Calculated properties

Compound & Symmetry & Functional & Result \\
\hline
Ga9NAs8 & P31m, no. 157 & PET-MAD-S 1.6+D3(BJ) (machine-learned potential) & Hill-averaged shear modulus GH 45.06 GPa; Hill-averaged Young's modulus 112.1 GPa; elastic tensor component C11 140.0 GPa; elastic tensor component C12 42.95 GPa; elastic tensor component C13 34.18 GPa; elastic tensor component C33 153.4 GPa \\
Ca3SnF2 & Cmcm, no. 63 & PBEsol & Hill-averaged shear modulus GH 27.09 GPa; Hill-averaged Young's modulus 67.60 GPa; ν (Hill average) 0.248; polycrystalline longitudinal elastic wave velocity vl 4.852 km s⁻¹; aggregate shear-wave velocity VS 2.809 km s⁻¹ \\